At the PBEsol level, a neutral Li vacancy (site 1 of 2) in LiO (P-62m) (36-atom cell) shows a mean outward shift of the defect site's first shell of neighbours of 0.063 Å and a largest shift of a host atom of 0.162 Å.
According to PBEsol, Zn6SSe5 (P1) has a lattice constant a of 3.948 Å, a lattice constant b of 6.483 Å and a lattice constant c of 10.44 Å.
According to rev-vdW-DF2, TiNbGe2Si2 (F222) has a density of states within about 0.2 eV of the Fermi level of 0.276 states/eV per atom.
At the PBEsol level, MoFe2B4 (001) (Immm) (6.2 Å thick film) shows a work function of 4.7 eV.
According to PBE, neutral v(N) (site 1 of 4) in WMoN2 (P3m1) (32-atom host supercell) has a mean outward shift of the defect site's first shell of neighbours of -0.027 Å and a largest shift of a host atom of 0.033 Å.
According to LDA, AgCu4Al5 (Cm) has a density of states within about 0.4 eV of the Fermi level of 0.203 states/eV per atom.
At the PBEsol level, S(P) in Ga2PAs (P3m1) (25% S substitution) shows a lattice constant a of 3.947 Å, a lattice constant c of 6.397 Å, a mean distance from the doped site to its 4 nearest neighbours of 2.461 Å and a change in volume per atom of 1.202 %.
At the PBE level, SrAu5 (P6/mmm) shows a density of states within about 0.4 eV of the Fermi level of 0.355 states/eV per atom.
According to WC, Al2TaNbO8 (Cm) has a calculated band gap of 3.2 eV.
According to PBE, Cl(I) in a sheet of MgI2 (1 out of 24) has an ionization potential of 6.5 eV.
According to PBEsol+D3(BJ), InGa4Al3Sb8 (Pm) has a calculated band gap of 0.2 eV.
At the PBE level, PdAu (11-20) (R-3m) (10.1 Å thick film) (remark: doubtful) shows a density of states within about 0.2 eV of the Fermi level of 0.815 states/eV per atom.